{"compound": "LiLu2AuO2Te2", "space_group": "P-4m2", "method": "PBEsol", "heat of formation [eV atom⁻¹]": -1.95}
{"compound": "Ti₄PtZn", "space_group": "No. 65", "method": "HSE06", "lowest optical-branch frequency at the BZ center (negative for an imaginary mode) [cm-1]": 77.35}